DFT results

Q: What does r2SCAN give for a Ga atom (bonded to 4 O; 2.40 Å from the defect) at interstitial H (charge -1; as a hydroxyl; nearest metals Ga at 2.4 Å, Ga at 2.4 Å, Zn at 2.6 Å, Zn at 3.1 Å and Zn at 3.1 Å) in InGaZnO4 in the amorphous state (remark: not checked against measurements; a learned potential made the glass; metals trap two of the electrons, and in HSE06 such forms are almost never as stable as charge +1; includes a lasting rearrangement of the glass; without the cell's charged background, about 0.2 eV higher per unit of positive charge; with the core hole its sign may differ)?
A: The initial-state chemical shift of the Ga 1s binding energy from its mean in the defect-free film is -0.12 eV and the initial-state ΔBE(Ga 1s) vs. the same atom without the defect is 0.17 eV.

Task: estimate the scalar-relativistic r²SCAN result for the silver–tantalum neutral-atom pair in isolation (lowest electronic state obtained, classical binary collision, repulsive part of the potential only, energy in the centre-of-mass frame) (remark: not checked against measurements).
Answer: MTCS at 100 eV 5.06 Å², MTCS at 300 eV 3.33 Å², MTCS at 1000 eV 1.97 Å² and MTCS at 3000 eV 1.12 Å²

Task: estimate the r²SCAN+rVV10 result for Pb-substituted Pbca Hf0.5Zr0.5O2 (antipolar orthorhombic), Pb/(all cations) = 3.12%, compensating O vacancy site fraction = 1.56% (relaxed lattice parameters and positions (zero stress), one Zr16Hf15PbO63 SQS, no configurational averaging).
Answer: effective coordination number of lead 6.1, average length of bonds to Pb 2.433 Å, effective coordination number of hafnium 6.7, average length of bonds to Hf 2.129 Å, effective coordination number of zirconium 6.7 and average length of bonds to Zr 2.148 Å

Q: What does RPBE//r²SCAN+rVV10 give for the reaction O-H* + Hf(OtBu)4 → O-Hf(OtBu)3* + tBuOH (first ligand exchange) on hydroxylated monoclinic HfO2(-111) with 2.3×10¹⁴ cm⁻² terminal and 2.3×10¹⁴ cm⁻² bridging OH groups (1.31 nm² slab cell) (remark: r2SCAN+rVV10 missed its lab check on barriers; a higher saddle may lie on the way; crowded by its periodic images)?
A: The ΔE‡ (from the adsorbed state) is 0.43 eV, the transition state energy with respect to the isolated reactants is 2.20 eV and the activation energy of the reverse reaction starting from the adsorbed products is 0.48 eV.